| Crystal | Symmetry | Case | Theory | Remark | Result |
|---|---|---|---|---|---|
| monoclinic ordered Mn₈Si₀.₅Ge₀.₅ | C2/m | - | DFT-LDA | - | density of states within about 0.4 eV of the Fermi level 1.260 states/eV per atom |
| Zr2MnPt9 | P4/mmm | - | r2SCAN+SOC | - | density of states within about 0.4 eV of the Fermi level 0.518 states/eV per atom; largest spin moment on one atom 4.174 μB; largest orbital moment on one atom, in size 0.015 μB |
| orthorhombic Mg₅Ir₆Al | Immm | - | vdW-DF-cx | - | density of states within about 0.4 eV of the Fermi level 0.710 states/eV per atom |
| rhombohedral YZrTiNi₉ | R3m | +1% biaxial strain in the (0001) plane | vdW-DF2 | - | density of states within about 0.4 eV of the Fermi level 1.102 states/eV per atom |
| Pt2CoPdNi4Si4 | Amm2 | +1% biaxial strain in the (001) plane, other dimensions held | DFT (PBEsol) | - | density of states within about 0.4 eV of the Fermi level 0.378 states/eV per atom; energy relative to the unstrained cell 3.588 meV/atom; mean in-plane stress, positive in tension 4.565 GPa |
| hexagonal TiPt₆Ge₆ | P6/mmm | - | DFT (PBEsol) | - | density of states within about 0.4 eV of the Fermi level 0.667 states/eV per atom; spin polarisation near the Fermi level 11.88 %; largest spin moment on one atom 0.647 μB |
| orthorhombic WV₃O₈ | Cmmm | -1% biaxial strain in the (001) plane | r2SCAN meta-GGA | - | density of states within about 0.4 eV of the Fermi level 0.355 states/eV per atom; spin polarisation near the Fermi level 98.68 %; largest spin moment on one atom 1.695 μB; energy relative to the unstrained cell 3.093 meV/atom; mean in-plane stress, positive in tension -4.372 GPa |
| trigonal SiGe₈C₇ | P3m1 | - | r2SCAN+rVV10 | - | density of states within about 0.4 eV of the Fermi level 0.195 states/eV per atom |
| rhombohedral ordered Hf₀.₇₅Ti₀.₂₅Fe₂ | R3m | - | mTASK | doubtful | density of states within about 0.4 eV of the Fermi level 0.460 states/eV per atom; spin polarisation near the Fermi level -6.35 %; largest spin moment on one atom 2.516 μB |
| orthorhombic Y₄SnPTe₂ | Imma | C2/m order with 62% unlike pairs | DFT (PBEsol) | - | density of states within about 0.4 eV of the Fermi level 0.286 states/eV per atom; shear modulus (Hill average) 40.82 GPa; Young's modulus (Hill average) 102.3 GPa; highest zone-centre vibration of the computed cell 206.8 cm⁻¹; energy relative to the P2/m order with 46% unlike pairs 71.20 meV/atom; Poisson's ratio (Hill average) 0.253 |
| FeCoSi | Pnma | at 10 GPa | HISS | doubtful: the cells may be in different spin or electronic states, so their differences needn't come from the stated change | density of states within about 0.4 eV of the Fermi level 0.234 states/eV per atom; spin polarisation near the Fermi level -7.26 %; largest spin moment on one atom 2.541 μB |
| monoclinic SrCa₅Pt₃Li₃ | Cm | - | DFT (PBEsol) | doubtful: the average over energy may be far from the value at the Fermi level itself, and can even change the other way | density of states within about 0.4 eV of the Fermi level 0.543 states/eV per atom |